formula  functional  ideal work of separation [J m⁻²]  smallest cross-interface atomic separation [Å]  interface dipole potential step ΔV [eV]
CaO2(001) [I4/mmm]/InGaAs2(100) [P-4m2] [zincblende (110)] junction, lattice match 2  r²SCAN+rVV10  0.835  1.73  -0.188